tetragonal Sc₄RuCo (space group I422) (under 2 GPa) was studied in MS-B86bl, where its mean density of states in a window of roughly ±0.2 eV centred on EF equals 0.956 states/eV per atom.
rhombohedral Sn₅SSe₃Te (space group R3m) was studied in DFT (LDA) (remark: doubtful: it includes the strain energy of another functional's geometry), where its formation enthalpy equals -0.45 eV atom⁻¹.
Mg2Pt9Ni (space group P4/mmm) was studied in vdW-DF2 (remark: doubtful: it includes the strain energy of another functional's geometry), where its formation enthalpy equals -0.31 eV atom⁻¹.
Ti2Pd7 (space group C2/m) (on the lattice of Ti2Ni7) was studied in DFT (r2SCAN), where its mean density of states in a window of roughly ±0.2 eV centred on EF equals 0.650 states/eV per atom.
cubic InN (space group F4̄3m) (sheared by +6.75% between the [110] and [001] axes) was studied in GFN1-xTB (tight binding), where its energy relative to the unstrained structure equals 8.703 meV/atom and its stress in shear equals 2.415 GPa.
Within AM05, rhombohedral InGaF₆ (space group R3̄) is found to have a calculated Eg of 4.56 eV.
Within DFT (r2SCAN), tetragonal BaAuSn₃ (space group I4mm) (biaxially strained by -2% in the (001) plane) is found to have a mean density of states in a window of roughly ±0.2 eV centred on EF of 0.207 states/eV per atom, an energy relative to the unstrained structure of 6.216 meV/atom and an avg. in-plane stress (+ = tension) of -1.817 GPa.
Within SevenNet-0 (machine-learned potential), triclinic Al₃AuO₆ (space group P1̄) (under 2 GPa) is found to have a mean atomic volume of 10.3 A^3/atom.